Simulation summary

r2SCAN+rVV10 run on monolayer SnSSe on monolayer ZrSe2, Se-Sn-S from the bottom, in AbC BcA stacking, stacking sequence read from the bottom up, capital letters denote anions, lattice-matched by strain (remark: not checked against measurements) finished: absolute Γ-point VBM position (referenced to the vacuum above) = -6.273 eV, projected weight of the highest-energy valence band state on layer 1 from the bottom = 99 %, projected weight of the highest-energy valence band state on layer 2 from the bottom = 1 %, CB edge position (M point) vs. top vacuum level = -5.625 eV, contribution of layer 1 from the bottom to the conduction band minimum = 73 %, contribution of layer 2 from the bottom to the conduction band minimum = 27 %